Simulation summary

1. pyridine adsorbed on bare θ-TaN(0001), ending in Ta, 1.12 intact molecules per nm²: vdW-DF2 (remark: the surface is metastable, as it has a lower form) shortest bond from adsorbate N to surface Ta 2.20 Å